Simulation summary

| Crystal | System | Method | Remark | Result |
|---|---|---|---|---|
| isolated Hf⁰–Hf⁰ atom pair | vs. Ecm, classical scattering on the repulsive part of V(r), lowest state found | scalar-relativistic r2SCAN | not checked against measurements | cross section for momentum transfer at an energy of 100 eV 5.03 Å²; cross section for momentum transfer at an energy of 300 eV 3.38 Å²; cross section for momentum transfer at an energy of 1000 eV 2.06 Å²; cross section for momentum transfer at an energy of 3000 eV 1.23 Å² |
| amorphous In-Ga-Zn oxide (In:Ga:Zn = 4:2:3) | O atom (bonded to 3 In and 1 Ga; 3.19 Å from the defect) at an O vacancy (charge 0; the missing O was bonded to 3 In; nearest metals In at 1.6 Å, In at 2.0 Å, In at 2.2 Å, Ga at 3.0 Å and Zn at 3.2 Å) | LAK on r2SCAN geometries | such values missed their lab check; a learned potential made the glass | ¹⁷O NMR quadrupolar coupling parameter C_Q 3.05 MHz |
| homogeneous gas-phase protolytic reaction between Zn(CH3)2 and HCl producing Zn(CH3)Cl and CH4 | - | PBE0-D3(BJ)//ωB97X-D3(BJ) | - | ΔHr(T = 298 K) -157.8 kJ/mol |
| TiSi2(001) (Strukturbericht C54, clean surface) | C atom (bonded to 2 C and O, and to Si of the surface) of intact adsorbed acetylacetone (enol), adsorbate coverage of 0.64 per nm² | r2SCAN+rVV10 | the thin slab distorts; the surface is metastable, as it has a lower form | shortest C-C bond distance 1.49 Å; upper end of the C–C bond-length range 1.52 Å; interatomic distance between bonded C and O atoms 1.54 Å; distance from adsorbate C to the bonded surface Si atom 2.00 Å; vertical offset Δz from the highest non-H atom of the pre-adsorption surface 2.1 Å |
| amorphous InGaZnO4 | O atom (neighbours Ga at 1.89 Å (which has 4 O), Zn at 1.95 Å (4 O), In at 2.30 Å (6 O), In at 2.50 Å (5 O); 3.98 Å from the defect) at an O vacancy (charge +2; the missing O was bonded to 3 In and 1 Zn; nearest metals In at 2.1 Å, Zn at 2.2 Å, In at 2.4 Å, In at 2.9 Å and Ga at 3.0 Å) | r2SCAN ΔSCF | not checked against measurements; a learned potential made the glass; without the cell's charged background, about 0.2 eV higher per unit of positive charge | oxygen 1s core-level binding energy minus its mean value in the film without defects 0.24 eV |
| In2O3 with an amorphous structure | In atom (neighbours O at 2.09, 2.15, 2.21, 2.30 and 2.49 Å; H at 1.75 Å; nearest metal In at 3.12 Å; 1.75 Å from the defect) at interstitial H (charge -1; as H on metal; nearest metals In at 1.8 Å, In at 2.3 Å, In at 2.5 Å, In at 2.5 Å and In at 3.2 Å) | HSE06 ΔSCF on r2SCAN geometries | not checked against measurements; a learned potential made the glass; usually not the lowest form at this charge; without the cell's charged background, about 0.2 eV higher per unit of positive charge | indium 3d core-level binding energy minus its mean value in the film without defects -0.28 eV |
| second intermediate in the aqueous cleavage of the Hf-O bond of Hf(OH)3-OTi(OH)3 (a cluster model of doped or mixed HfO2) by HF | 3 further explicit waters, etchant at 1 mol/L, a path on which the metal first binds the new group; at this point: with the bond whole and a new group other than water on the metal | B3LYP-D4/C-PCM | - | Hf–O(leaving group) distance 2.221 Å; new Hf–F bond length 1.993 Å; angle of the new bond relative to the bond to the leaving group 166 ° |
| I⁻ + CH2Cl⁺ ion-pair channel of gas-phase CH2ClI under electron impact | - | CCSD(T)//ωB97X-D3(BJ) | not checked against measurements | thermodynamic threshold (T = 0 K) 7.83 eV |
| surface reaction CH2C(C)C_ads → CHC(C)C_ads + H_ads on single-crystal Ni(111) | - | r2SCAN+rVV10//rev-vdW-DF2 | the same calculation in rev-vdW-DF2 missed its lab check | ETS − EIS, with the adsorbed reactant as initial state 0.97 eV |
| diffusion of the Al vacancy in bulk CsCl-type RhAl | - | GGA-PBEsol | not checked against measurements | migration energy 2.15 eV |
| gas-phase electron-impact dissociative ionization Ru(OH) + e⁻ → Ru⁺ + OH + 2e⁻ | - | ωB97M-V//ωB97X-D3(BJ) | not checked against measurements; an atom's spin-orbit lowering may be too small | thermodynamic threshold (T = 0 K) 10.33 eV |
| SiH3OC(CH3)(CHC(CH3)(O))(ads) → SiH2OC(CH3)(CHC(CH3)(O))(ads) + H(ads) on Rh(111) | - | harmonic transition-state theory on RPBE//rev-vdW-DF2 | a lower, chelated state may have been missed; the path may rise further; the barrier may be far too high, as the path may not begin at the reactant's lowest pose; it probably has a faster way to split; only an estimate, as no saddle converged; a reactant or product has no intact minimum; further bonds break past the saddle; the reactant is unbound in this method, so this means little | log₁₀ of the forward rate constant kf (s⁻¹) at 200 °C 13.0; log₁₀ of the forward rate constant kf (s⁻¹) at 300 °C 13.1; log₁₀ of the forward rate constant kf (s⁻¹) at 400 °C 13.1 |
| gaseous BH2(AsH3) | name: (arsine)dihydridoboron | ωB97M-V//ωB97X-D3(BJ) | - | As(4p) character of the attached electron's orbital in the anion's rearranged structure 74 %; B(2p) character of the attached electron's orbital in the anion's rearranged structure 12 %; H(1s) character of the attached electron's orbital in the anion's rearranged structure 8 %; As(4s) character of the attached electron's orbital in the anion's rearranged structure 4 %; root-mean-square (RMS) radius of the attached electron's orbital in the structurally rearranged anion 1.8 Å |
| As substituting for Si at the Σ5 (310)[001] symmetric tilt grain boundary in diamond-cubic Si | substituting for Si 0.9 Å from the boundary plane, charge +1, one solute atom per 0.94 nm² | r2SCAN meta-GGA | not checked against measurements; no finite-size charge correction | E_seg vs. substitutional solute in bulk Si (E_seg < 0: segregation favored) -0.06 eV |
| one Pt atom on free-standing monolayer 1T-TiS2 with one S vacancy in the upper face | - | rev-vdW-DF2 on r2SCAN+rVV10 geometries | not checked against measurements | Eb(top→bottom) through the sheet, referenced to the landing site 1.82 eV; Ea for penetration of the sheet from below, from the landing site 1.37 eV |
| O-site N dopant in amorphous InGaZnO (In/Ga/Zn = 2/1/3) | parent site O, CN = 3: Zn (1.89 Å), In (2.05 Å), In (2.12 Å) | HISS | a learned potential made the glass; not checked against measurements, and a related check on crystals missed; a single hole may be bound too weakly; one site in one model | (+/0) level's depth below the conduction band minimum 0.98 eV; (0/-) level's depth below the conduction band minimum 0.10 eV; (+/0) level relative to the valence band maximum 1.93 eV; (0/-) level relative to the valence band maximum 2.81 eV |